PBEsol on HSE06 geometries predicts that a defect pair of an O monovacancy and a Sr-for-La substitution in hexagonal La2O3 (charge 0, spin 1/2, on the O site with 6 La at a mean 2.73 Å, about Cs symmetry, nucleus: La with 7 O at 2.36 to 2.72 Å, 6.18 Å from the atom with the most spin) (remark: the isotropic part lacks core polarization) has an isotropic ¹³⁹La hyperfine coupling a of 14.5 MHz and an axial ¹³⁹La hyperfine coupling b (A∥ = a + 2b) of 0.19 MHz.

r2SCAN on HSE06 geometries gives a defect pair of a La-for-Hf substitution and an Al-for-Hf substitution in monoclinic HfO2 (P21/c, monoclinic) (charge -1, spin 1/2, about C1 symmetry, nucleus: La with 8 O at 2.23 to 3.26 Å, part of the defect, 2.47 Å from the atom with the most spin) (remark: this charge is never the stable one; the isotropic part lacks core polarization) an isotropic ¹³⁹La hyperfine coupling a of 99.7 MHz and an axial ¹³⁹La hyperfine coupling b (A∥ = a + 2b) of 22.0 MHz.

HSE06 hybrid DFT gives a defect pair of a La-for-Al substitution and a Hf-for-Al substitution in corundum (Al2O3) (charge +2, spin 1/2, about C1 symmetry, nucleus: La with 11 O at 2.13 to 3.06 Å, part of the defect, 4.13 Å from the atom with the most spin) (remark: the isotropic part lacks core polarization) an isotropic ¹³⁹La hyperfine coupling a of 44.9 MHz and an axial ¹³⁹La hyperfine coupling b (A∥ = a + 2b) of 48.0 MHz.